Calculated properties

A defect pair of a vacancy on the gallium sublattice and a manganese dopant on a gallium site (V_Ga–Mn_Ga) in GaN (charge +1, spin 2, about C1 symmetry, nucleus: Ga with 4 N at 1.93 to 1.97 Å, 6.1 Å from the atom with the most spin) was studied in DD-PBE0 on HSE06 geometries (remark: a state with opposed spins is lower; the ground state is unsure), where its quadrupole coupling eQVzz/h of ⁶⁹Ga equals 14.5 MHz and its net spin on the atom (in its Voronoi cell) equals -0.006 electrons.

Within PBEsol on HSE06 geometries, a defect pair of a titanium dopant on a gallium site and a lithium dopant on a gallium site (Ti_Ga–Li_Ga) in monoclinic Ga2O3 (charge 0, spin 1/2, on the Ga site with 4 O at a mean 1.84 Å and the Ga site with 6 O at a mean 2.00 Å, about C1 symmetry, nucleus: Ga with 4 O at 1.82 to 1.89 Å, 1.89 Å from the atom with the most spin) is found to have a quadrupole coupling eQVzz/h of ⁶⁹Ga of -19.9 MHz and a net spin on the atom (in its Voronoi cell) of -0.004 electrons.